DFT results

Compound; System; Theory; Remark; Result
adsorbed CH₃CHNCH₃ on Ni/Si-terminated NiSi(111); -; detailed balance with unit sticking on r2SCAN+rVV10//rev-vdW-DF2; the same calculation in rev-vdW-DF2 missed its lab check on binding energies; "log10 of the desorption rate constant in s⁻¹ (200 °C) -7.3; log10 of the desorption rate constant in s⁻¹ (300 °C) -2.8; log10 of the desorption rate constant in s⁻¹ (400 °C) 0.3"
neutral Sn atom interacting with a neutral W atom in vacuum; lowest electronic state found, head-on collision, by centre-of-mass energy; scalar-relativistic PBE0; not checked against measurements; "distance of closest approach (at 300 eV) 0.986 Å; distance of closest approach (at 1000 eV) 0.741 Å; distance of closest approach (at 3000 eV) 0.546 Å"
Ir(111), with a quarter layer of O in fcc hollows (2×2); "etch step *Ir + *OH + HBr(g) → *Ir-Br + H2O(g) (HBr turning OH into H2O; once the site has reacted with 1 HBr), 1.02 nm² cell"; RPBE//r2SCAN+rVV10; "not checked against measurements; no saddle was found; the barrier from the intact adsorbed state is unknown; the reference surface relaxed to a lower form"; overall barrier (largest rise from any state to a later one, desorption included) 0.04 eV
O interstitial in amorphous In₂O₃; at a site where it rests at charge 0 as a peroxide ion, with O bonded to In at 2.12 Å, In at 2.20 Å, and O bonded to In at 2.17 Å, In at 2.21 Å, Fermi level at the conduction band minimum, against ½O2; DFT-r2SCAN; "a learned potential made the glass; not checked against measurements, and a related check on crystals missed; one site in one model"; "formation energy (charge 0) 0.79 eV; formation energy (charge -2) 0.42 eV"
amorphous Ga-Zn-O with Ga:Zn = 5:1; "Ga atom (neighbours O at 1.90, 1.91 and 1.94 Å; H at 1.88 Å; nearest metal Zn at 2.77 Å; 1.88 Å from the defect) with the most spin in its sphere at an O vacancy holding one H (charge 0; as H on metal; the missing O was bonded to 3 Ga; nearest metals Ga at 1.8 Å, Ga at 1.9 Å, Ga at 2.8 Å, Ga at 2.9 Å and Zn at 3.4 Å)"; HSE06 on r2SCAN geometries; "a learned potential made the glass; the structure isn't a minimum in HSE06; this form is never the stable one in HSE06"; "net s spin on the atom (in its PAW sphere) 0.103 electrons; net p spin on the atom (in its PAW sphere) 0.085 electrons; net d spin on the atom (in its PAW sphere) 0.009 electrons"
RhCl(PF₃)₂* ⟶ Rh(PF₃)₂* + Cl* at the Si-terminated (011) facet of RhSi (MnP structure type, lattice constants b < a < c); -; rev-vdW-DF2; "this method missed its lab check; the barrier may be too low, as DFT didn't follow the whole path; it probably has a faster way to split"; "activation barrier from the adsorbed reactant 0.53 eV; energy of the transition state relative to the gas-phase reactant -3.29 eV"
low-density amorphous InGaZnO₄ (5.53 g/cm³) with one O atom replaced by F; at an O site originally bonded to In at 2.13 Å, In at 2.16 Å, In at 2.22 Å, In at 2.34 Å; DFT-r2SCAN; "a learned potential made the glass; not checked against measurements; one site in one model; the ion has left its site, so it's more like an interstitial near a neutral vacancy; includes a lasting rearrangement of the glass"; transition level below conduction band (+1/-1) -0.30 eV
gas-phase dissociative ionization e⁻ + Zr(SiMe3)Cl3 → ZrCl3 + SiMe3⁺ + 2 e⁻; -; PBE0-D3(BJ)//ωB97X-D3(BJ); not checked against measurements; thermochemical threshold energy at 0 K 8.61 eV
Si dangling bond (backed by three O) with added F near the interface of SiO2 on Si(110); 4.3 Å into the amorphous SiO2 from interface 2; DFT-r2SCAN; "one site in one model; the site was built around H, so may be tight; a lower structure may be missing; not checked against measurements"; "passivation reaction energy (negative if exothermic) exchanging atoms with F2 molecules (Fermi level at mid-gap of Si) -6.02 eV; passivation reaction energy (negative if exothermic) from HF, releasing 1/2 H2 (Fermi level at mid-gap of Si) -3.21 eV"
amorphous In-Zn-O with In:Zn = 1:3; "Zn atom (bonded to 3 O; to 4 O without the defect; 1.50 Å from the defect) at an O vacancy (charge 0; the missing O was bonded to 2 In and 2 Zn; nearest metals Zn at 1.5 Å, In at 1.9 Å, In at 2.4 Å, Zn at 2.6 Å and Zn at 3.0 Å)"; HSE06 on r2SCAN geometries; "such values missed their lab check; a learned potential made the glass; it may ionize in a larger cell; includes a lasting rearrangement of the glass"; quadrupole coupling C_Q of ⁶⁷Zn -11.3 MHz
CH₃C(CH₃)NH(ads) → CH₃C(CH₃)N(ads) + H(ads) on Si-terminated Mo₃Si(110); -; rev-vdW-DF2; -; "N-H distance in the transition state (breaking bond) 1.29 Å; magnitude of the transition state's imaginary frequency (rigid slab) 1076 cm-1; net Bader charge on the adsorbate in the transition state -0.55 e; zero-point correction to the forward barrier -0.21 eV"
antipolar Pbca phase of ZrO₂ with 6.25% Si substitution on the cation sublattice; clamped to the polar phase's (111) plane at +3% biaxial strain, in its own lowest orientation, one quasi-random Zr30Si2O64 cell; DFT (LDA); not checked against measurements; energy relative to the monoclinic film 76.4 meV per formula unit